Within PET-MAD-S 1.6 (machine-learned potential), AlBN2 [#160] (external pressure of 5 GPa) is found to have a mean lattice thermal conductivity at 300 K of 64.06 W/(m K), a lattice thermal conductivity across the c axis at 300 K of 71.70 W/(m K), a lattice thermal conductivity along the c axis at 300 K of 48.78 W/(m K) and a mean lattice thermal conductivity at 300 K with a single isotope of each element of 65.41 W/(m K).

Within DFT-LDA, SeS3 [#1] is found to have a highest zone-centre vibration of the computed cell of 549.4 cm⁻¹.

AlPbTe3 [#162] was studied in HSE06 hybrid DFT, where its calculated band gap equals 0.00 eV.

Within EAM (force field), WCo3Al2 [#123] (biaxially strained by +1.5% in the (001) plane, cell otherwise fixed) (remark: doubtful: it relaxed to a cell whose proportions differ from the given one's by over 8%) is found to have a lowest optical phonon at the zone centre (negative if imaginary) of 83.82 cm⁻¹.